Computed values

DFT (LDA) run on BaSr2Al3Si3H3 (R3) finished: bulk modulus B = 58 GPa
DFT-PBEsol run on MoAl2 (P4/mmm, no. 123) finished: bulk modulus B = 118 GPa